Within PET-MAD-S 1.6 (machine-learned potential), neutral V_Cu (3-fold site) in covellite CuS (P6₃/mmc) (S-rich limit, 36-atom supercell) is found to have an energy of formation of 0.25 eV. tetragonal ScPtAg (P4/nmm) was studied in r²SCAN+SOC, where its electronic DOS in a window of about ±0.2 eV centered on the Fermi energy equals 0.506 states/eV per atom. Within HSE06+D3(BJ), monoclinic W₃Se₅S (Cm) (remark: doubtful: it includes the strain energy of another functional's geometry) is found to have an alloy formation enthalpy from the R3m parent compounds WS₂ and WSe₂ of 1.522 meV/atom. Within PBEsol, In_B in c-BN (1/27 substitution) is found to have an energy of substitution of 10.14 eV. Within r2SCAN, orthorhombic Zr₂PtPd (Pmn2₁) is found to have an a of 4.388 Å, a b of 6.398 Å, a unit-cell parameter c of 5.429 Å, a ρ of 10.55 g/cm³, a nearest-neighbor distance averaged over all atoms of 2.771 Å and an average nearest-neighbor distance around Pd (CN = 9) of 2.840 Å. A neutral O interstitial in Sr2CoZnO2Se2 (Cm) (32-atom cell) was studied in r²SCAN+rVV10, where its net spin magnetization integrated over the cell equals 0.000 μ_B and its maximum local spin moment equals 2.304 μ_B. Within r2SCAN, the (110) surface plane of orthorhombic YTaN₂O (Pnma) (9.2 Å slab) is found to have an E_vac − E_CBM of 3.26 eV. Within HSE06, hexagonal TiPdSi (P6̄2m) is found to have an electronic DOS in a window of about ±0.4 eV centered on the Fermi energy of 0.414 states/eV per atom.